| Compound | Symmetry | System | Method | Remark | Result |
|---|---|---|---|---|---|
| PuIn2 | P6/mmm | - | rMS-RPBEl | not the ground state | density of states within about 0.2 eV of the Fermi level 2.164 states/eV per atom; mean Fermi velocity 1.471 10⁵ m/s; spin polarisation near the Fermi level 72.94 %; largest spin moment on one atom 5.574 μB |
| LaPtAl | C2/m | keeping the LaNiAl lattice | r2SCAN+rVV10 | - | density of states within about 0.2 eV of the Fermi level 0.438 states/eV per atom |
| HfZr3N4 | C2/m | -0.75% uniaxial strain along [100] | r2SCAN | - | density of states within about 0.2 eV of the Fermi level 0.307 states/eV per atom; energy relative to the unstrained cell 0.780 meV/atom; uniaxial stress, positive in tension -2.570 GPa |
| Heusler TiCo2Al | Fm-3m | - | r2SCAN | - | density of states within about 0.2 eV of the Fermi level 0.294 states/eV per atom; mean Fermi velocity 4.629 10⁵ m/s; spin polarisation near the Fermi level 98.97 %; shear modulus (Hill average) 115.5 GPa; Young's modulus (Hill average) 287.2 GPa; elastic constant C11 307.1 GPa |